Computed values

rock-salt CdS (space group Fm-3m) was studied in AMSET without the carriers' screening of phonons (r²SCAN's bands fitted to HSE06's, with spin-orbit coupling), where its mobility of electrons at 600 K by AMSET equals 45 cm²/(V s), its peak power factor with electrons at 600 K by AMSET equals 10.6 μW/(cm K²), its Seebeck coefficient with 10¹⁹ electrons per cm³ at 600 K by AMSET equals -293 μV/K, its peak figure of merit with electrons at 600 K for an assumed lattice equals 0.42, its mobility of electrons at 600 K by AMSET along the second-best axis equals 45 cm²/(V s) and its rate at which polar phonons scatter electrons in the pure crystal at 600 K equals 162.1 per ps.